Computed values

| Crystal | Symmetry | System | Functional | Remark | Result | experimental value |
|---|---|---|---|---|---|---|
| zinc-blende gallium nitride | #216 | - | HSE | - | computed direct band gap 2.763 eV | band gap 3.27 eV (zinc-blende, approximate value) |
| trigonal ordered Ga0.5Al0.5N | #156 | +3% biaxial strain in the (0001) plane | GGA-PBEsol | - | electron effective mass 0.22 m₀ | - |
| W2MoS3Se3 | Cm | -1.5% biaxial strain in the (001) plane | GFN1-xTB (tight binding) | - | total energy per atom referenced to zero strain 5.248 meV atom⁻¹; ⟨σ∥⟩ (tension positive) -3.193 GPa | - |
| orthorhombic In7P3Sb4 | #44 | -0.5% uniaxial strain along [100] | GGA-PBE | - | total energy per atom referenced to zero strain 0.132 meV atom⁻¹; tension-positive uniaxial stress -0.279 GPa | - |
| trigonal ordered In0.75Ga0.25N | #156 | +1.2% biaxial strain in the (10-10) plane | CHGNet 0.3.0 (machine-learned potential) | - | cell volume per atom 15 Å^3/atom | - |
| cubic Sr2ZrPbO6 | #225 | - | MACE-MPA-0 (machine-learned potential) | - | cell volume per atom 15 Å^3/atom | - |
| fluorite-type platinum dialuminide | #225 | - | GGA-PBEsol | - | mean density of states in a window of roughly ±0.2 eV centred on EF 0.393 states/eV per atom; average Fermi velocity 9.889 10⁵ m/s | - |
| orthorhombic RuPdGeSi | #31 | - | SevenNet-0 (machine-learned potential) | without LO-TO splitting | highest optical phonon frequency at Γ 298 cm⁻¹ | - |